| compound | system | functional | Bader charge of the Ta atom (defect charge +5) [e] | Bader charge of the Ta atom (defect charge +4) [e] | Bader charge of the Ta atom (defect charge +3) [e] | Bader charge of the Ta atom (defect charge +2) [e] | Bader charge of the Ta atom (defect charge +1) [e] | Bader charge of the Ta atom (defect charge 0) [e] |
|---|---|---|---|---|---|---|---|---|
| cubic lanthanum(III) oxide | Ta<sub>i</sub> center | r²SCAN | 2.89 | 2.57 | 2.20 | 1.65 | 1.36 | 1.15 |